DFT results

According to PBE, the (11-20) surface of Sc2CSe (P3m1) (3.8 Å film) has an ionization potential of 4.7 eV.
At the PBE level, the (11-20) surface of CaMgTe2 (P3m1) (4.7 Å film) shows an ionization potential of 4.9 eV.
At the PBE+D3(BJ) level, a sheet of monoclinic PtSnS₄ (#12) (4L) shows an ionization potential of 5.9 eV.
At the LDA level, a sheet of skippenite (Bi2Se2Te) (R-3m) (2 layers) shows an ionization potential of 5.7 eV.
At the HSE06 level, gamma-tin difluoride(001) surface (film thickness 12.4 Å) shows an ionization potential of 6.3 eV.
According to PBE+D3(BJ), orthorhombic Hg₄CdSe₄Te(010) surface (#44) (film thickness 6.7 Å) has an ionization potential of 5.2 eV.
At the HSE06 level, the (100) surface of HfTiO4 (C2/m) (12.1 Å film) shows an ionization potential of 8.4 eV.
At the HSE06 level, a (11-20) film of ordered Cs₀.₅Rb₀.₅I (~11 Å slab cut parallel to {110} of the cubic parent structure, with Tl occupying the outermost Rb sites) shows an ionization potential of 6.0 eV.
According to PBE, the (100) surface of CsCNO (Pnma) (11.7 Å film) has an ionization potential of 5.8 eV.
At the HSE06 level, a sheet of BiSbI₆ shows an ionization potential of 6.7 eV.
According to PBEsol, trigonal ordered InP₀.₅As₀.₅(112̄0) surface (#156) (film thickness 8.4 Å) has an ionization potential of 5.2 eV.
According to PBEsol, CuPt-ordered In₀.₅Ga₀.₅As(112̄0) surface (#160) (film thickness 8.3 Å) has an ionization potential of 5.0 eV.